Simulation summary

tetragonal Cd2YSi2 [#139] was studied in DFT (r2SCAN), where its volume equals 21 Å^3/atom.